First-principles data

When the RbScHgBr6 (11-20) surface (P312) (14.1 Å thick film) is calculated with HSE06, the mean distance to the nearest neighbour is 2.659 Å, the distance between the film's outermost nuclei is 14.04 Å and the shortest distance between two atoms is 2.468 Å.